[HSE] V_O–H complex near the a-Al2O3/a-InGaZnO4 interface, within non-crystalline Al2O3, 1.2 Å from interface no. 1 (remark: one site in one model; the passivant doesn't stay bonded at the defect): net magnetic moment (spin only) in charge state +3 = 0.00 Bohr magnetons, shortest bond length of the H atom, to O, charge state +3 = 0.964 Å, IAO charge on the hydrogen atom (q = +3) = 0.39 e
[HSE] a Si vacancy near the interface of SiO2 on the polar faces of 4H-SiC (model 4), 3.8 Å into the 4H-SiC from interface 2, the C face, (000-1), of 4H-SiC against SiO2, at a site bonded to 4 C (remark: one site in one model): net magnetic moment (spin only) in charge state -3 = 1 Bohr magnetons, shortest C···C separation across the vacancy, charge state -3 = 3.34 Å, max. Hirshfeld spin per atom (C, q = -3) = 0.55 Bohr magnetons
[HSE] V_O near the a-SiO2/a-InGaZnO4 interface, model 2, interface 1, depth 3.2 Å into a-InGaZnO4, CN(Ga) = 2, CN(Zn) = 1 (remark: one site in one model): net magnetic moment (spin only) in charge state +2 = 0.00 Bohr magnetons, shortest distance between neighbouring atoms across the vacancy, Ga-Zn, charge state +2 = 3.96 Å